Simulation summary

[PBEsol ΔSCF on r2SCAN geometries] (001)-oriented monoclinic HfO2 between (001)-oriented Ti3AlC electrodes, added Mg atom (bonded to 4 O at 1.95 to 2.04 Å; 2.9 Å into the monoclinic HfO2(001) from the electrode's outer plane) at Mg on Hf's site (2.9 Å into the monoclinic HfO2(001) from the electrode's outer plane) in a stack (remark: atoms' shifts narrowly missed their lab check; one small model of the interface; the stack's own moments are left out; the oxide's binding energies are probably too high): core-level Mg 2p binding energy (from the Fermi level, calibrated to one measured line) = 50.48 eV